Calculated properties

Crystal; System; Theory; Remark; Lowest-energy charge state with the Fermi level at the GaN valence band edge [e]; Stable charge state for the Fermi level at the GaN conduction band minimum [e]
a Si dangling bond (backed by three N) with added SH near the interface of Si3N4 on the polar faces of GaN; 5.1 Å into the amorphous Si3N4 from interface 2, the N face, (000-1), of GaN against Si3N4; DFT-r2SCAN; "one site in one model; shallow levels aren't counted; a lower structure may be missing; the passivant also bonds to other atoms; its rebonding leaves an atom further out short of a bond; its depth differs with its charge"; 2; 0.00
nitrogen vacancy (V_N) in the vicinity of the Al₂O₃/GaN(0001) interface; 0.9 Å into the GaN from interface 2, the N face, (000-1), of GaN against Al2O3; DFT-HSE06; "one site in one model; shallow levels aren't counted; a lower state of another sort isn't counted"; 3; 1
Al vacancy near the interface of pseudomorphic Al₀.₅Ga₀.₅N on GaN(0001); 1.0 Å into the Al0.5Ga0.5N from interface 2, the N face, (000-1), of GaN against Al0.5Ga0.5N, at a site bonded to 4 N; TASK; "one site in one model; shallow levels aren't counted; the defect moves or rebonds away from this site"; 3; -3
Ga vacancy near the pseudomorphic Al₀.₂₅Ga₀.₇₅N/GaN(0001) interface; 4.2 Å into the Al0.25Ga0.75N from interface 1, the Ga face, (0001), of GaN against Al0.25Ga0.75N, at a site bonded to 4 N; DFT-HSE06; "one site in one model; shallow levels aren't counted; the defect moves or rebonds away from this site"; 4; -3
V_Ga near the HfO₂/GaN(0001) interface; 4.2 Å into the GaN from interface 2, the N face, (000-1), of GaN against HfO2, at a site bonded to 4 N; DFT-r2SCAN; "one site in one model; shallow levels aren't counted; the defect moves or rebonds away from this site; includes a wider rearrangement of the stack"; 3; -3
gallium on the silicon site near the interface of SiO₂ on polar-face GaN; 2.0 Å into the amorphous SiO2 from interface 2, the N face, (000-1), of GaN against SiO2, at a site bonded to 1 N + 3 O; DFT-HSE06; "one site in one model; shallow levels aren't counted"; 1; -1
a Ga vacancy near the interface of Al2SiO5 on GaN(0001); 0.8 Å into the GaN from interface 1, the Ga face, (0001), of GaN against Al2SiO5, at a site bonded to 3 N + 1 O; DFT-HSE06; "one site in one model; shallow levels aren't counted; the defect moves or rebonds away from this site; includes a wider rearrangement of the stack"; 4; -3